{"formula": "cubic RuSi", "sg": "No. 221", "case": "free-standing (110) nanofilm (thickness 0.82 nm), 4 atomic layers, 300 K, current along [001]", "xc": "PBEsol + non-self-consistent spin-orbit coupling on rescaled r2SCAN geometries", "remark": "not checked against measurements", "G_ball/W [G₀/nm]": 8.81, "Sharvin conductance per unit cross section GSh/A [×10¹⁵ S/m²]": 0.829, "(G_bal/A)/(G_bal/A)_bulk": 1.89, "electrical conductivity normalized to the bulk value for the same constant relaxation time": 1.18}